Simulation summary

According to r²SCAN, the (331) surface of TaRhSn (F-43m) (ending in half a plane of Ta over Sn, from the bulk band edges) has an electron affinity of 3.48 eV.
According to r²SCAN, the (110) face of BeSiP2 (No. 122) (BeSiP2-terminated, with BeSiP2 beneath, from the bulk band edges) has an electron affinity of 4.30 eV.
At the HSE06 level, the (10-11) face of Cs3(B12H12)Br (No. 166) (terminated by a half-occupied layer of Cs2Br, with H beneath, from the bulk band edges) shows an electron affinity of 0.10 eV.
At the HSE06 level, the (100) face of BaCuScSeS2 (No. 63) (BaCuScSeS2-terminated, with BaCuScSeS2 beneath, from the bulk band edges) shows an electron affinity of 2.72 eV.
At the r²SCAN level, the (001) face of tetragonal yttrium orthoniobate (terminated by 2 O, with YNb beneath, from the bulk band edges) shows an electron affinity of 3.36 eV.
At the HSE06 level, the (10-1) face of BaPO3F (barium monofluorophosphate) (No. 14) (OF-terminated, with F beneath, from the bulk band edges) shows an electron affinity of 0.39 eV.
According to r²SCAN, the (11-1) surface of Ba2SrWO6 (C2/m) (ending in O over 2 Ba, from the bulk band edges) has an electron affinity of 0.98 eV.
At the HSE06 level, the (110) face of Cu2Al2Te3Se (No. 5) (Se-terminated, with Al beneath, from the bulk band edges) shows an electron affinity of 3.52 eV.